Simulation summary

DFT-r2SCAN predicts that Lu2Pt5Si2 (P4/mmm) has an average DOS within approximately ±0.2 eV of the Fermi level of 0.321 states/eV per atom, a Hill-averaged shear modulus GH of 65.12 GPa, a Young's modulus (Voigt–Reuss–Hill average) of 174.4 GPa, a C11 of 244.7 GPa, a C12 of 123.9 GPa and a C13 of 153.8 GPa.
PET-OMat-S (machine-learned potential) gives VHf2Si2 (P4/mbm, tetragonal) (remark: without LO-TO splitting) an ω_max(Γ) of 453 cm⁻¹.
PET-OMat-S (machine-learned potential) predicts that In4Al2Sb3As3 (P-4m2) (-2.4% biaxial strain in the (001) plane) has a strain energy Es of 7.641 meV per atom and a mean biaxial stress (tension positive) of -1.689 GPa.
PBEsol+DMFT predicts that NiPt2Mn3Fe2 (Amm2, orthorhombic) has a calculated band gap Eg of 0.0 eV.